DFT results

Compound	Symmetry	Case	measured	Functional	Remark	Energy of formation [eV per atom]
Fe2IrPt3Ni2	No. 47	-	-	DFT-PBEsol	-	-0.12
Mn2FePtNi4	No. 25	-	-	DFT (LDA)	doubtful: it includes the strain energy of another functional's geometry	-0.02
ZrTaGe2	No. 47	-	-	PET-MAD-S 1.6 (machine-learned potential)	-	-0.30
cesium monoantimonide	No. 216	-	-	PET-OMat-S (machine-learned potential)	-	0.44
L12 NbZn3	No. 221	-	-	DFT (r2SCAN)	doubtful: it includes the strain energy of another functional's geometry	-0.19
2H-copper aluminum oxide	No. 194	-	-	PW91	-	-2.11
Fe4Pt5Ni7	P-4m2	-	-	MACE-MPA-0 (machine-learned potential)	-	-0.18
LuTaO4	P-4m2	-	-	DFT-PBEsol	-	-3.12
Ge3Sn8C3	No. 8	-	-	DFT (LDA)	doubtful: it includes the strain energy of another functional's geometry	0.75
La2CoVO6	No. 123	-	-	DFT-PBEsol	-	-2.66
HfVPtSe6	No. 156	-	-	DFT-PBE	doubtful: it includes the strain energy of another functional's geometry	-0.77
WPCl	No. 187	-	-	PBE+D3(BJ)	-	-0.01
HfSi2O6	No. 5	-	-	DFT-PBEsol	doubtful: it includes the strain energy of another functional's geometry	-2.91
InVP2Cl2	P-6m2	-	-	MACE-MPA-0 (machine-learned potential)	doubtful: it includes the strain energy of another functional's geometry	-0.45
Sr2ZrSnO6	No. 127	-	-	DFT-PBE	-	-2.74
TaTi3Si4	No. 47	-	-	optB88-vdW	doubtful: it includes the strain energy of another functional's geometry	-0.37
MgCuAsBr	P4/mmm	-	-	PBEsol+D3(BJ)	doubtful: it includes the strain energy of another functional's geometry	-0.30
SmFe6As3P	No. 187	-	-	DFT-PBE	-	-0.42
InBSbAs	R3m	-	-	DFT-PBE	-	0.14
BaSrZr2O6	No. 160	-	-	rSCAN	-	-3.63
PbHfCSn	P3m1	-	-	rev-vdW-DF2	-	0.30
Ni9Al2Ge	P4/mmm	-	-	SevenNet-l3i5 (machine-learned potential)	-	-0.41
cubic lead zirconate	No. 221	optimized from Pm-3m input geometry	-	DFT (LDA)	doubtful: it includes the strain energy of another functional's geometry	-2.82
In2AlP2As	No. 119	-	-	DFT-PBE	-	-0.35
ZnSn3O4	I4mm	-	-	PBE+D3(BJ)	-	-1.25
Ta3SnS8	-	2D sheet	-	DFT (r2SCAN)	doubtful: it includes the strain energy of another functional's geometry	-0.94
In2Ga2SSe3	-	2D sheet	-	DFT-PBE	-	-0.56
MoReS4	No. 187	-	-	rev-vdW-DF2	-	-0.71
AlB3As4	C2/m	-	-	PBE+D3(BJ)	-	0.09
ordered Ge0.75Si0.25	No. 156	-	-	PET-OMAD-S (machine-learned potential)	-	0.01
TiTaAl2	No. 123	-	-	PET-OMat-S (machine-learned potential)	-	-0.32
rutile-type zirconia	No. 136	-	ZrO2 (phase not stated): formation enthalpy = -1095 kJ/mol (298 K)	DFT-PBEsol	-	-3.49